DFT results

* Zn6Cu6Hf in Immm, #71: r2SCAN interband ε2 (0.5 eV) 151, interband ε2 (0.75 eV) 97, interband ε2 (1 eV) 52, interband ε2 (1.25 eV) 31, interband ε2 (1.5 eV) 22, interband ε2 (2 eV) 14
* SrAg4F12 in Im-3m: r2SCAN interband ε2 (3 eV) 0.84, interband ε2 (5 eV) 0.15